DFT results

With HSE06 on r²SCAN geometries, we obtain for interstitial Si at the core of the basal 90° Shockley partial dislocation with C core atoms in CSi in P6$_{3}$mc (4H polytype, Burgers vector 1/3⟨1-100⟩, line along ⟨11-20⟩, glide plane (0001), core structure: glide set, with the single-period reconstruction, one defect per 12.3 Å of line) (remark: the same calculation in r2SCAN missed its lab check in Si; may include the metastable core's own relaxation) a dislocation binding energy for a Fermi level 0.51 eV above the valence band maximum, positive if attractive of 4.46 eV and a dislocation binding energy for a Fermi level 2.61 eV above the valence band maximum, positive if attractive of 7.21 eV.
Calculations on substitutional Ge on the Ga site at the As-core 30° Shockley partial in AsGa in F$\bar{4}$3m (Burgers vector 1/6⟨112⟩, line along ⟨110⟩, glide plane (111), core structure: glide set, with its core atoms paired along the line, one defect per 16.0 Å of line) with DFT (r2SCAN) (remark: this method missed its lab check in Si; only the best place tried, as it's hardly bound or is repelled; includes the potential of a charged line, which depends on the cell) yield a defect–dislocation binding energy for q = +1, positive for attraction of 0.01 eV.
With DFT (r2SCAN), we obtain for substitutional Te on the Si site at a perfect 60° dislocation in Si in Fd$\bar{3}$m (Burgers vector 1/2⟨110⟩, line along ⟨110⟩, glide plane (111), core structure: glide set, with a 5/7 ring and its core atoms paired along the line, one defect per 15.4 Å of line) (remark: this method missed its lab check; the clean dislocation would itself be charged) a binding energy to the dislocation (positive = attractive) for a mid-gap Fermi level, charge state +1 at the core and +2 in the bulk of 0.96 eV.